Simulation summary

With RPBE on rescaled r²SCAN geometries, we obtain for an unsupported nanowire of diameter 0.43 nm with its axis along [100], made of tetragonal Al2Cu (No. 140) (6 atoms per unit cell, composition Al4Cu2, T = 300 K, transport along the wire axis) (remark: not checked against measurements; partly reconstructed from the ideal cut) a ballistic conductance Gb with EF shifted by -0.2 eV of 3.78 G₀, a ballistic conductance Gb with EF shifted by -0.1 eV of 2.44 G₀, a ballistic conductance Gb with EF shifted by +0.1 eV of 2.00 G₀ and a ballistic conductance Gb with EF shifted by +0.2 eV of 2.00 G₀.
With rev-vdW-DF2, we obtain for GaBr3 on an otherwise clean Cu(111) surface (molecularly adsorbed at 1.14 per nm²) (remark: at best metastable, as a reacted form is lower in r2SCAN+rVV10) a shortest Ga-Cu bond length between adsorbate and surface of 2.51 Å.
With r2SCAN meta-GGA, we obtain for the symmetric Σ17 (530) tilt boundary about [001] in diamond-structured Si (remark: from thin grains and few k-points, so it can be tenths of an eV off) an E_HOMO − E_VBM,bulk of -0.03 eV and a lowest unoccupied level relative to the bulk conduction band minimum of -0.02 eV.
Calculations on substitutional Cr on the B site in c-BN (lowest-energy configuration for each charge state) with r2SCAN meta-GGA (remark: not checked against measurements) yield a (+/0) donor level above the valence band of 2.52 eV, a pressure coefficient of the (+1/0) transition level relative to the valence band maximum of 6 meV/GPa and a pressure derivative of the (+1/0) level depth below the conduction-band minimum of -3 meV/GPa.
With ωB97M-V//r²SCAN+rVV10, we obtain for N2O adsorbed on fluorinated bixbyite In2O3(111), with 10.1 F per nm² (coverage 0.56 per nm², intact) (remark: not checked against measurements; one of several forms of this termination) an adsorption energy (negative if bound) of -0.60 eV.
With rev-vdW-DF2, we obtain for 1,3-cyclohexadiene on the Ru(10-15) surface (chd: 1,3-cyclohexadiene) a ΔZPE_ads of -0.02 eV, a sum of net atomic Bader charges over the adsorbate of -0.26 e, a ΔWF on adsorption, 1.35 nm² per adsorbate of -0.50 eV and a highest harmonic vibrational frequency of the adsorbate of 3063 cm⁻¹.
With r²SCAN on HSE06 geometries, we obtain for substitutional C on the O site next to substitutional Ge on the Si site in α-quartz O2Si (No. 154) (charge -1, spin 1/2, about C1 symmetry, nucleus: O with 2 Si at 1.60 to 1.65 Å, 2.81 Å from the atom with the most spin) a ¹⁷O quadrupolar coupling constant CQ of -4.78 MHz and an integrated spin magnetization in the atom's Voronoi volume of 0.032 electrons.
With one-shot HSE06 on r²SCAN+rVV10 orbitals and geometries, we obtain for a free-standing (001) slab of monoclinic (P21/c) HfO2 with 4 cation layers (exchange of one O for 2 F on both faces, 2 per face per 26 Å² cell) (remark: this method missed its lab check; the k-mesh can miss a band edge) a bulk-referenced ionization potential (average of the two surfaces) of 10.24 eV.
With r²SCAN with semicore states, we obtain for an O atom (bonded to 3 In and 1 Zn at 2.03 to 2.55 Å) in In-Ga-Zn oxide (amorphous, 3:1:2 metal atomic ratio) (defect-free, melt-quenched sample 1) (remark: such values missed their lab check; a learned potential made the glass) an electric quadrupole coupling constant C_Q of the O-17 nucleus of 1.60 MHz.
With ωB97M-V//ωB97X-D3(BJ), we obtain for the entrance-channel complex of the gas-phase WO2Cl2 + AlH3 → WH(O)2Cl + AlH2Cl exchange reaction (in the singlet electronic state) (remark: not checked against measurements) a ΔH(298 K) relative to separated reactants of -136.2 kJ/mol.
Calculations on the gas-phase reaction ZnH(OtBu) → ZnH(OH) + Me2C=CH2 with ωB97M-V//PBE0-D3(BJ) (remark: not checked against measurements) yield an enthalpy of activation at 298 K (one step) of 251.6 kJ/mol, a single-step Gibbs free energy barrier at 298 K and 1 bar of 248 kJ/mol, a single-step Gibbs free energy barrier at 500 K and 1 bar of 245 kJ/mol and a single-step Gibbs free energy barrier at 700 K and 1 bar of 242 kJ/mol.
With transition-state theory on rev-vdW-DF2//r²SCAN+rVV10, we obtain for tetrakis(dimethylamido)hafnium adsorbed on a full inhibitor layer of HCOOH (bound by HCOOH + NH2* → CHO2* + NH3; 4.3 per nm²) on amorphous Si3N4 film surface with NH2 and NH site densities of 4.3 and 4.3 nm⁻², respectively (surface cell area 1.16 nm², p = 10 Pa) (remark: not checked against measurements; one patch of a glass that a learned potential made; the slab has a lower form; with estimated vibrations) a log10 of the fractional coverage of physisorbed or chemisorbed intact molecules in equilibrium with the gas at 250 °C, not counting reactions of -9.4.
With LAK on r²SCAN geometries, we obtain for a Zn atom (bonded to 4 O; 2.09 Å from the defect) at an O vacancy holding one H (charge +1; as H on metal; the missing O was bonded to 2 Ga and 2 Zn; nearest metals Ga at 1.8 Å, Zn at 2.1 Å, Ga at 2.4 Å, Zn at 2.6 Å and Ga at 3.4 Å) in amorphous gallium-zinc oxide (2:1 Ga:Zn) (remark: such values missed their lab check; a learned potential made the glass; the sign means little, as η is near 1) a ⁶⁷Zn NMR quadrupolar coupling parameter C_Q of 29.5 MHz.
Calculations on wurtzite-structure AlN containing 37.5 at.% zinc and 12.5 at.% molybdenum relative to total cations (no applied stress, one SQS realization with cell contents Al24Zn18Mo6N48) with r²SCAN+rVV10 (remark: only r2SCAN+rVV10 found the lowest electronic state; an electronic state is unsure) yield a density (ρ) of 4.695 g/cm^3.
Calculations on an O atom (bonded to 2 In and 2 Zn; 3.14 Å from the defect) at an O vacancy (charge 0; the missing O was bonded to 2 In and 1 Zn; nearest metals In at 1.8 Å, In at 1.9 Å, Zn at 2.0 Å, Ga at 3.0 Å and Zn at 3.4 Å) in a-InGaZnO4 model prepared by cooling at 3 K/ps with LAK on r²SCAN geometries (remark: such values missed their lab check; a learned potential made the glass) yield an electric quadrupole coupling constant C_Q of the O-17 nucleus of 2.04 MHz.
Calculations on an O atom (bonded to 3 In and 1 Zn; 2.57 Å from the defect) at interstitial H (charge -1; as H on metal; nearest metals In at 1.8 Å, In at 1.9 Å, Zn at 2.2 Å, Zn at 2.9 Å and Zn at 3.2 Å) in In-Ga-Zn oxide (amorphous, 1:1:2 metal atomic ratio) with r2SCAN meta-GGA (remark: such values missed their lab check; a learned potential made the glass; usually not the lowest form at this charge; includes a lasting rearrangement of the glass) yield an electric quadrupole coupling constant C_Q of the O-17 nucleus of -1.91 MHz and an EFG asymmetry parameter η of 0.65.